C11H7ClFN3O (P-1)
functional: r²SCAN+rVV10 shifted to the HSE06 gap
static index of refraction (electronic only): 1.81
electronic dielectric constant: 3.29
optical constant n at 589 nm: 1.87
zero-frequency electronic birefringence Δn(0): 0.553
birefringence at 589 nm: 0.620
Abbe number: 21

CaLaZnAl (F-43m)
functional: DFT (r2SCAN)
Fermi-level DOS projected onto Ca 3d orbitals (per eV per Ca atom): 0.32
Fermi-level DOS projected onto La 5d orbitals (per eV per La atom): 0.62
Fermi-level DOS projected onto La 4f orbitals (per eV per La atom): 0.094
Fermi-level DOS projected onto Zn 3d orbitals (per eV per Zn atom): 0.006
Fermi-level DOS projected onto Al 3p orbitals (per eV per Al atom): 0.30

Y3InN (P63/mmc)
functional: DFT (r2SCAN)
product of resistivity and electron mean free path along the least favourable axis: 72.9 ×10⁻¹⁶ Ω m²
degree of spin polarization of the current: 69 %

YGeF7 (P21/c)
functional: DFT (r2SCAN)
CBM effective mass: 0.87 m_e